DFT results

Compound & Space group & Theory & Theoretical density [g cm⁻³] & avg. NN distance r_NN [Å] & Unit-cell parameter a [Å] & Lattice parameter c [Å] & Average nearest-neighbor distance at the 8-coordinate Rb site [Å] \\
\hline
Cs2Rb2Mg4Sb3As & I4mm & DFT-HSE06 & 3.921 & 3.124 & 6.856 & 17.55 & 3.759 \\